Simulation summary

HSE predicts that an interstitial Ti atom in beta-silicon nitride (charge +1, spin 3/2, about S6 symmetry, nucleus: Si with 4 N at 1.73 to 1.74 Å, 5.75 Å from the atom with the most spin, mean of 6 alike) (remark: the isotropic part lacks core polarization) has a Fermi-contact hyperfine coupling a for silicon-29 of -0.34 MHz and an anisotropic ²⁹Si hyperfine constant b (A∥ = a + 2b) of -0.10 MHz.

r²SCAN on HSE06 geometries predicts that the B-Pt pair (B_Si–Pt_Si) in c-silicon (charge 0, spin 1/2, about C3v symmetry, nucleus: Si with 4 Si at 2.35 to 2.38 Å, 7.83 Å from the atom with the most spin, mean of 3 alike) (remark: the isotropic part lacks core polarization) has a Fermi-contact hyperfine coupling a for silicon-29 of -6.21 MHz and an anisotropic ²⁹Si hyperfine constant b (A∥ = a + 2b) of -1.32 MHz.

PBEsol on HSE06 geometries predicts that a Cr substitutional on Si in 4H-silicon carbide (4H polytype, charge 0, spin 1, on the quasi-cubic site of Si, about C3v symmetry, nucleus: Si with 4 C at 1.88 to 1.90 Å, 3.12 Å from the atom with the most spin, mean of 3 alike) (remark: the isotropic part lacks core polarization) has a Fermi-contact hyperfine coupling a for silicon-29 of -15.8 MHz and an anisotropic ²⁹Si hyperfine constant b (A∥ = a + 2b) of -1.19 MHz.

PBEsol on HSE06 geometries predicts that a Cu substitutional on Si in sinoite (disilicon dinitride oxide) (charge -1, spin 1, about C1 symmetry, nucleus: Si with 1 O at 1.64 Å and 3 N at 1.69 to 1.74 Å, 3.08 Å from the atom with the most spin) (remark: the isotropic part lacks core polarization) has a Fermi-contact hyperfine coupling a for silicon-29 of -3.71 MHz and an anisotropic ²⁹Si hyperfine constant b (A∥ = a + 2b) of -0.89 MHz.

DD-PBE0 on HSE06 geometries gives a Si interstitial in zinc blende Si0.5Ge0.5 (an ordered alloy, charge +1, spin 1/2, about C1 symmetry, nucleus: Si with 4 Si at 2.34 to 2.41 Å and 1 Ge at 2.74 Å, part of the defect, 2.41 Å from the atom with the most spin) (remark: this charge is never the stable one; sensitive to the k-mesh; the isotropic part lacks core polarization) a Fermi-contact hyperfine coupling a for silicon-29 of 2.20 MHz and an anisotropic ²⁹Si hyperfine constant b (A∥ = a + 2b) of 1.43 MHz.

r²SCAN on HSE06 geometries predicts that a Hf vacancy defect in zircon-type hafnium silicate (charge +2, spin 1, about C2 symmetry, nucleus: Si with 4 O at 1.57 to 1.72 Å, 3.37 Å from the atom with the most spin, mean of 2 alike) (remark: the state is in doubt; the isotropic part lacks core polarization) has a Fermi-contact hyperfine coupling a for silicon-29 of 0.59 MHz and an anisotropic ²⁹Si hyperfine constant b (A∥ = a + 2b) of -0.19 MHz.

r²SCAN on HSE06 geometries gives the Mg-F pair (Mg_Si–F_i) in low quartz (silica) (charge -2, spin 1/2, about C1 symmetry, nucleus: Si with 4 O at 1.59 to 1.62 Å, 3.25 Å from the atom with the most spin) (remark: the isotropic part lacks core polarization) a Fermi-contact hyperfine coupling a for silicon-29 of 3.79 MHz and an anisotropic ²⁹Si hyperfine constant b (A∥ = a + 2b) of -0.37 MHz.